DFT results

harmonic transition-state theory on optB88-vdW//rev-vdW-DF2 predicts that the reaction TaF₅* → TaF₄* + F* on Si-terminated TaSi₂(101̄2) precovered with 15.7 F per nm² (1.53 nm² of surface per periodic cell) (remark: the same calculation in rev-vdW-DF2 missed its lab check on clean surfaces' barriers; the layer has a lower arrangement that the search missed; the surface itself rearranges; counts from the reactant's rearranged layer; the search may have missed a lower arrangement of the layer; may include a further rebuilding of the surface; any barrier to entering the layer is left out; may be too fast, as any rise to the separated fragments isn't counted) has a log10 of the reactive sticking coefficient at 300 °C, neglecting site blocking by the layer of -2.3.

harmonic transition-state theory on optB88-vdW//rev-vdW-DF2 gives O₃* → O₂* + O* on Ru(0001) precovered with 2.9 PF₃/nm² (1.02 nm² of surface per periodic cell) (remark: the same calculation in rev-vdW-DF2 missed its lab check on clean surfaces' barriers; no saddle was found on the path) a log10 of the reactive sticking coefficient at 300 °C, neglecting site blocking by the layer of -0.4.

harmonic transition-state theory on rev-vdW-DF2 gives the elementary step NH₃* ⟶ NH₂* + H* on a Rh(211) surface precovered with hexafluoroacetylacetonate at 1.7 nm⁻² (1.78 nm² cell, hfac: hexafluoroacetylacetonate) (remark: this method missed its lab check on clean surfaces' barriers; the layer has a lower arrangement that the search missed; the search may have missed a lower arrangement of the layer; any barrier to entering the layer is left out) a log10 of the reactive sticking coefficient at 300 °C, neglecting site blocking by the layer of 0.0.

harmonic transition-state theory on rev-vdW-DF2 gives MoF₅* → MoF₄* + F* on Si-terminated tetragonal MoSi₂(112) with 16.9 preadsorbed Si atoms/nm² (1.24 nm² of surface per periodic cell) (remark: this method missed its lab check on clean surfaces' barriers; the layer has a lower arrangement that the search missed; the surface itself rearranges; counts from the reactant's rearranged layer; no saddle, as the path falls straight to the products; may be too fast, as any rise to the separated fragments isn't counted) a log₁₀ of the surface reaction probability per collision from the gas phase at 300 °C of 0.0.

harmonic transition-state theory on optB88-vdW//rev-vdW-DF2 predicts that the elementary step MoO₂I₂* → MoOI₂* + O* on Zn-covered Mo(110) with 14.3 preadsorbed Zn atoms per nm² (1.12 nm² of surface per periodic cell) (remark: the same calculation in rev-vdW-DF2 missed its lab check on clean surfaces' barriers; DFT didn't follow the whole path; may be too fast, as any rise to the separated fragments isn't counted) has a log₁₀ of the surface reaction probability per collision from the gas phase at 300 °C of -0.9.

harmonic transition-state theory on RPBE//rev-vdW-DF2 predicts that Ir(hfac)(CO)₂* → Ir(CF₃C(O)CC(CF₃)O)(CO)₂* + H* on Ir(211) at 7.7 O per nm² precoverage (1.82 nm² cell, hfac: hexafluoroacetylacetonate) (remark: the barrier may be far too high, as the path may not begin at the reactant's lowest pose; may be too fast, as any rise to the separated fragments isn't counted) has a log10 of the reactive sticking coefficient at 300 °C, neglecting site blocking by the layer of -48.5.

harmonic transition-state theory on r2SCAN+rVV10//rev-vdW-DF2 predicts that NbCl₅* dissociation to NbCl₄* + Cl* on the (101̄2) face of Si-terminated NbSi₂ carrying 3.3 N(CH₃)₂ per nm² (1.53 nm² of surface per periodic cell) (remark: the same calculation in rev-vdW-DF2 missed its lab check on clean surfaces' barriers; the saddle has no imaginary mode on a rigid slab; the surface itself rearranges; the layer rearranges into a higher form than its reference, and a lower one may exist; the search may have missed a lower arrangement of the layer; may be too fast, as any rise to the separated fragments isn't counted) has a log10 of the reactive sticking coefficient at 300 °C, neglecting site blocking by the layer of 0.0.

harmonic transition-state theory on optB88-vdW//rev-vdW-DF2 gives the reaction Co(Me-amd)2* → Co(Me-amd)* + Me-amd* on Co/Si-terminated CoSi(100) precovered with 14.1 Si per nm² (1.56 nm² cell, Me-amd: N,N'-dimethylacetamidinate) (remark: the same calculation in rev-vdW-DF2 missed its lab check on clean surfaces' barriers; the barrier may be far too high, as the path may not begin at the reactant's lowest pose; the surface itself rearranges; the saddle is mainly another motion than the bond's breaking; may be too fast, as any rise to the separated fragments isn't counted; DFT didn't follow the whole path) a log₁₀ of the surface reaction probability per collision from the gas phase at 300 °C of 0.0.

harmonic transition-state theory on r2SCAN+rVV10//rev-vdW-DF2 predicts that the formation of NH₂* and H* from NH₃* on the Al/Co-terminated CoAl(110) slab with I preadsorbed at an areal density of 3.3 nm⁻² (0.91 nm² of surface per periodic cell) (remark: the same calculation in rev-vdW-DF2 missed its lab check on clean surfaces' barriers; any barrier to entering the layer is left out; the slab's lower magnetic state isn't used) has a log10 of the reactive sticking coefficient at 300 °C, neglecting site blocking by the layer of -0.2.